crystal & symmetry & system & theory & result & observed \\
\hline
theta-alumina & - & (001) plane strained biaxially by -1.6% & HSE06@PBE & computed bandgap 6.6 eV & unstrained Al2O3 (θ, C2/m): band gap = 7.4 eV \\
HfTaB2 & P4/mmm & - & MACE-MPA-0 (machine-learned potential) & lowest q = 0 optical phonon frequency ν$_{opt}$ (minus sign if imaginary) 111.5 cm^-1 & - \\